Within PET-OMat-S (machine-learned potential), CaAg3Ge (P4mm) is found to have a volume per atom of 21.7 A^3/atom.